| crystal | system | method | remark | ⁷¹Ga NMR quadrupolar coupling parameter C_Q [MHz] | quadrupole asymmetry parameter η |
|---|---|---|---|---|---|
| amorphous gallium-zinc oxide (5:1 Ga:Zn) | Ga atom (bonded to 5 O; 3.31 Å from the defect) at an O vacancy holding one H (charge +1; as H on metal; the missing O was bonded to 3 Ga; nearest metals Ga at 1.7 Å, Ga at 2.3 Å, Ga at 2.5 Å, Ga at 2.9 Å and Ga at 3.3 Å) | r²SCAN | such values missed their lab check; a learned potential made the glass | 14.5 | 0.30 |